Computed values

compound, symmetry, system, method, remark, defect formation enthalpy with the Fermi energy at midgap [eV], ground-state defect charge for EF − EV = Eg/2 [e], formation energy E_f of the defect with charge -3 for a Fermi level at the top of the valence band [eV]
Aurivillius-phase Ta2Bi2SrO9, #36, "Zn at the Ta position (Zn_Ta), chemical potentials referenced to the elemental phases", DFT-HSE06, a hybrid suits this metal reservoir poorly; not checked against measurements, 8.25, -3, 13.93